Calculated properties

| Crystal | Symmetry | Theory | Total magnetic moment per atom [μB per atom] |
|---|---|---|---|
| orthorhombic Ta3Ni4Be2Si2 | Immm, orthorhombic | r2SCAN | 0.0 |
| tetragonal ZnPtO2 | P4_2/mmc, tetragonal | r2SCAN | 0.0 |
| orthorhombic K2LiVO4 | Cmc2_1, orthorhombic | r2SCAN | 0.0 |
| orthorhombic selenium(IV) oxide | Ama2, orthorhombic | r2SCAN | 0.0 |
| hexagonal Y5Ge3C | P6_3/mcm, hexagonal | r2SCAN | 0.0 |
| triclinic Cu11MnSiO4(PO4)3 | P1, triclinic | r2SCANh | 0.0 |
| Co2Se3 | Pbcn | optB88-vdW | 0.0 |
| hexagonal Li6MgTe4 | P6_3mc, hexagonal | r2SCAN | 0.0 |